| formula | space group | system | theory | remark | defect formation enthalpy ΔHf [eV] |
|---|---|---|---|---|---|
| HfZrTiN3 | P3m1 | neutral Ti-on-Hf antisite, 24-atom cell, from the pure elements | SevenNet-l3i5 (machine-learned potential) | - | 0.22 |
| AlF3 | Pm-3m | neutral F interstitial, 32-atom cell, F-rich | DFT (PBEsol) | - | 1.62 |
| GaAl3As2SbP | Pm | neutral Al vacancy (next to 3 As and 1 Sb), 32-atom cell, from the pure elements | MACE-MPA-0 (machine-learned potential) | - | 2.23 |
| InGa2Al2As5 | Cm | neutral arsenic-site vacancy (next to 1 Al and 3 In), supercell size: 30 atoms, reference: pure elements | DFT-LDA | doubtful: it includes the strain energy of another functional's geometry | 2.32 |
| CdAlInTe4 | I-4 | neutral cadmium-site vacancy, supercell size: 35 atoms, reference: pure elements | DFT (PBEsol) | doubtful: it includes the strain energy of another functional's geometry | 2.51 |
| InAlPAs | Pm | neutral P vacancy (site 1 of 3), 24-atom cell, from the pure elements | MACE-MPA-0 (machine-learned potential) | - | 2.82 |
| SbSI | Pnma | neutral lithium in an interstitial position, supercell size: 24 atoms, reference: pure elements | PBE+D3(BJ) | - | -0.71 |
| Pt3Ag | Cmmm | neutral platinum-site vacancy (site 1 of 2), 32-atom supercell at +0.5% equibiaxial strain parallel to (110), Pt-rich growth conditions | PET-OMAD-S (machine-learned potential) | - | 1.35 |
| VCo2Al | Fm-3m | neutral vanadium-site vacancy, supercell size: 32 atoms, reference: pure elements | r2SCAN meta-GGA | - | 3.48 |
| YRu3B2 | P6/mmm | neutral yttrium-site vacancy, supercell size: 36 atoms, reference: pure elements | PET-MAD-S 1.6 (machine-learned potential) | - | 4.10 |
| GaAl3As4 | P1 | neutral gallium-site vacancy, supercell size: 32 atoms, reference: pure elements | PET-OMAD-S (machine-learned potential) | - | 3.50 |
| Zr2CS MAX phase | P63/mmc | neutral S interstitial, 32-atom cell, from the pure elements | PET-OMAD-S (machine-learned potential) | - | 4.65 |